{"compound": "MnRbI3", "space_group": "P-1", "system": "Te at the I position (4-fold site), 1/18 substitution", "method": "DFT-r2SCAN", "lattice parameter a [Å]": 7.587, "b-axis lattice constant [Å]": 7.779, "cell parameter along the c axis [Å]": 8.614, "mean nearest-neighbor distance dNN of the dopant site [Å]": 2.569, "volume change per atom [%]": -0.841}
{"compound": "SnO", "space_group": "P212121", "system": "(010) surface, 8.2 Å film", "method": "DFT-PBEsol", "surface formation energy [J m⁻²]": 0.53}
{"compound": "Zr3Ti2S10", "space_group": "C2/m", "method": "HISS", "calculated bandgap energy [eV]": 1.55}
{"compound": "Co5Pd3", "space_group": "P3m1", "system": "(11-20) surface, 5.2 Å film", "method": "DFT-HSE06", "remark": "doubtful: the run may have ended in a false, metastable or unconverged electronic or spin state", "magnetic moment [Bohr magnetons per atom]": 1.42}
{"compound": "AlTi7", "space_group": "Fm-3m", "system": "neutral antisite Al on the Ti sublattice (next to 2 Al and 10 Ti), supercell size: 32 atoms", "method": "SCAN", "near-Fermi-level density of states (DOS, window half-width ≈ 0.4 eV) [states/eV per atom]": 1.356}
{"compound": "PbY7N8", "space_group": "Fmmm", "system": "two dopants in close proximity", "method": "MS0", "remark": "doubtful: it includes the strain energy of another functional's geometry", "pair interaction energy (negative = attractive) [eV]": 0.036}
{"compound": "FeAl6Si2", "space_group": "P-62m", "system": "Ga substituting for Si, 1 in 6", "method": "DFT-r2SCAN", "near-Fermi-level density of states (DOS, window half-width ≈ 0.4 eV) [states/eV per atom]": 0.362}
{"compound": "In2ZnSiO6", "space_group": "R-3", "system": "Fe at the Si position, 1/4 substitution", "method": "DFT-r2SCAN", "calculated widest gap in the density of states around EF [eV]": 1.251, "calculated energy gap between occupied and unoccupied states [eV]": 0.000}